Simulation summary

monoclinic Ti2PtPdSi4 (Pm), at a pressure of 10 GPa by DFT (r2SCAN) → longest Pd bond length in the first coordination shell 2.682 Å, volumetric change -5.756 %
orthorhombic Co2Pt3PdNi2 (Pmm2) by DFT (PBE) → longest Pd bond length in the first coordination shell 2.766 Å
orthorhombic Ti3CoPd2Ge3 (Amm2), ε_[100] = +0.5%, uniaxial by DFT (PBE) → longest Pd bond length in the first coordination shell 3.104 Å, mean transverse strain ε_trans -0.186 %
orthorhombic Ru3PtPdNi (Pmm2), (001) biaxial strain, ε = -1% by DFT (PBE) → longest Pd bond length in the first coordination shell 2.824 Å, lattice strain Δd/d_0 of the (001) planes 1.019 %
monoclinic RuPdGe2 (P2_1), (001) biaxial strain, ε = -2.4% by DFT (PBE) → longest Pd bond length in the first coordination shell 3.094 Å, lattice strain Δd/d_0 of the (001) planes 4.350 %
orthorhombic PdPt2Te3 (Cmc2_1), (001) biaxial strain, ε = -1% by DFT (PBE) → longest Pd bond length in the first coordination shell 2.884 Å, lattice strain Δd/d_0 of the (001) planes 1.101 %
monoclinic Pd2Ni2GeSi3 (Pm), (001) biaxial strain, ε = +3% by DFT (PBEsol) → longest Pd bond length in the first coordination shell 2.936 Å, lattice strain Δd/d_0 of the (001) planes -3.403 %
monoclinic Ti2V2Si3Pd (Pm), ε_[001] = +1%, uniaxial by DFT (r2SCAN) → longest Pd bond length in the first coordination shell 3.033 Å, mean transverse strain ε_trans -0.320 %
monoclinic Pd2Ag7Cu3Sn4 (Pm), ε_[001] = -2.4%, uniaxial by DFT (PBEsol) → longest Pd bond length in the first coordination shell 3.044 Å, mean transverse strain ε_trans 1.001 %
MnFe2Pd4Pt5 (Pmm2), +1% uniaxial strain along [010] by DFT (PBEsol) → longest Pd bond length in the first coordination shell 2.751 Å, mean transverse strain ε_trans -0.362 %
orthorhombic CoPtPdZn (Pmm2), (100) biaxial strain, ε = -2% by DFT (PBE) → longest Pd bond length in the first coordination shell 2.837 Å, lattice strain Δd/d_0 of the (100) planes 1.860 %